DFT results

## W (110), bare, Mo(CO)6 adsorbed on a full inhibitor layer of thiophene (bound by thiophene → C4H4S*; 2.7 per nm²), 1.48 nm² supercell
optB88-vdW//r2SCAN+rVV10 results
remark: not checked against measurements
molecular adsorption energy (negative if bound): -0.70 eV

## amorphous HfO$_2$ with 6.7 OH/nm², tetrakis(dimethylamido)hafnium adsorbed on a full inhibitor layer of aniline (bound by aniline + OH* → C6H6N* + H2O; 4.2 per nm²), 1.19 nm² supercell
ωB97M-V//r2SCAN+rVV10 results
remark: not checked against measurements; one patch of a glass that a learned potential made
molecular adsorption energy (negative if bound): -0.82 eV

## methylated amorphous SiO2 (a model of SiOCH), with 2.8 Si-CH3 and 1.4 OH per nm², Hf(NO3)4 adsorbed, 1.45 nm² cell
ωB97M-V//r2SCAN+rVV10 results
remark: not checked against measurements; one patch of a glass that a learned potential made; the slab may have a lower form
molecular adsorption energy (negative if bound): -1.14 eV

## CoSi$_2$(111) terminating in a Si-Co-Si sandwich layer, without adsorbates, H2 adsorbed, 1.10 nm² supercell
RPBE//r2SCAN+rVV10 results
remark: not checked against measurements
molecular adsorption energy (negative if bound): 0.00 eV

## bare TiN(100) surface, WF6 adsorbed on a full inhibitor layer of acetylacetone (enol) (bound by Hacac → C5H7O2* + ½ H2; 3.4 per nm²), 1.78 nm² supercell
optB88-vdW//r2SCAN+rVV10 results
remark: not checked against measurements; its electronic state is in doubt; the adsorbed precursor is ionized, so this holds only at about one per cell
molecular adsorption energy (negative if bound): -1.24 eV

## NH$_2$/NH-terminated amorphous Si$_3$N$_4$ (4.3 NH$_2$/nm², 4.3 NH/nm²), tricarbonyl(trimethylenemethane)ruthenium adsorbed on a full inhibitor layer of hexafluoroacetylacetone (enol) (bound by Hhfac + NH2* → C5HO2F6* + NH3; 1.7 per nm²), less one molecule per cell,, 1.16 nm² supercell
ωB97M-V//r2SCAN+rVV10 results
remark: not checked against measurements; one patch of a glass that a learned potential made; the slab has a lower form
molecular adsorption energy (negative if bound): -0.83 eV

## amorphous Al2O3 with 7.2 OH per nm², carrying the product of O-H* + WF6 → O-WF5* + HF, H2 adsorbed, 1.11 nm² cell
HSE06-D3(BJ)//r2SCAN+rVV10 results
remark: not checked against measurements; one patch of a glass that a learned potential made; the precursor's own reaction is doubtful; the slab has a lower form
molecular adsorption energy (negative if bound): -0.15 eV

## Ru (0001), bare, tetrakis(dimethylamido)hafnium adsorbed on a full inhibitor layer of acetylacetone (enol) (bound by Hacac → C5H7O2* + ½ H2; 2.5 per nm²), less one molecule per cell,, 1.57 nm² supercell
r2SCAN+rVV10 results
remark: not checked against measurements
molecular adsorption energy (negative if bound): -1.05 eV

## wurtzite-type CoO(0001) surface with a bridging OH coverage of 5.7 nm⁻² (model of the native oxide of Co), bis(ethylcyclopentadienyl)ruthenium adsorbed on a full inhibitor layer of acetic acid (bound by AcOH + OH* → C2H3O2* + H2O; 5.7 per nm²), less one molecule per cell,, 1.40 nm² supercell
r2SCAN+rVV10 results
remark: not checked against measurements
molecular adsorption energy (negative if bound): -0.85 eV

## bare Pt(111), tricarbonyl(trimethylenemethane)ruthenium adsorbed on a full inhibitor layer of acetylacetone (enol) (bound by Hacac → C5H7O2* + ½ H2; 2.4 per nm²), 1.67 nm² cell
r2SCAN+rVV10 results
remark: not checked against measurements
molecular adsorption energy (negative if bound): -0.68 eV

## Mo (110), bare, bis(ethylcyclopentadienyl)ruthenium adsorbed on a full inhibitor layer of (dimethylamino)trimethylsilane (bound by SiMe3(NMe2) → SiC5H14N* + ½ H2; 2.0 per nm²), 1.54 nm² supercell
optB88-vdW//r2SCAN+rVV10 results
remark: not checked against measurements; the adsorbed precursor has a lower state, perhaps behind a barrier
molecular adsorption energy (negative if bound): -0.95 eV

## Cu$_2$O(100) surface bearing 5.6 bridging OH groups per nm², representing the native oxide of copper, ethanol adsorbed, 1.43 nm² supercell
optB88-vdW//r2SCAN+rVV10 results
remark: not checked against measurements
molecular adsorption energy (negative if bound): -0.76 eV

## amorphous MoO3 with 4.1 OH per nm² (a model of molybdenum's native oxide), MoF6 adsorbed, 1.46 nm² cell
rev-vdW-DF2//r2SCAN+rVV10 results
remark: not checked against measurements; one patch of a glass that a learned potential made
molecular adsorption energy (negative if bound): -0.17 eV

## Cu (111), bare, tetrakis(dimethylamido)zirconium adsorbed on a full inhibitor layer of acetylacetone (enol) (bound by Hacac → C5H7O2* + ½ H2; 2.7 per nm²), 1.48 nm² supercell
r2SCAN+rVV10 results
remark: not checked against measurements
molecular adsorption energy (negative if bound): -0.70 eV

## clean p(2×2)-reconstructed Si$_{0.5}$Ge$_{0.5}$(100) surface with asymmetric dimers, GeCl4 adsorbed, 1.22 nm² supercell
optB88-vdW//r2SCAN+rVV10 results
remark: not checked against measurements; one random arrangement of the alloy
molecular adsorption energy (negative if bound): -0.59 eV